DFT results

Q: What does ωB97M-V/SMD//B3LYP-D4 with no outer waters give for aqueous [Pt(SO4)(OH)2(H2O)3] (octahedral, singlet, ligand bound by 1 sulfuryl O; ligand, in any protonation state: sulfate)?
A: The Wiberg bond order of the Pt–O bond to the ligand's sulfuryl group is 0.49, the WBI_min(Pt–OH) is 0.61, the Pt–OH Wiberg bond order (highest value) is 0.62, the minimum Pt–water Wiberg bond order is 0.29 and the max Wiberg BO for Pt–aqua bonds is 0.34.